Computed values

layered hexagonal (held flat) AlN with Cr on 8.33% of the cation sites, stress-free, one quasi-random Al44Cr4N48 cell / LDA (remark: not checked against measurements) / unit-cell dimension a 3.292 Å / c 4.086 Å